DFT results

According to DFT-r2SCAN, CaRhAs (space group P$\bar{6}$2m) has an average Bader volume per Ca atom of 12.4 Å³, an average Bader volume per Rh atom of 20.1 Å³ and an average Bader volume per As atom of 22.8 Å³.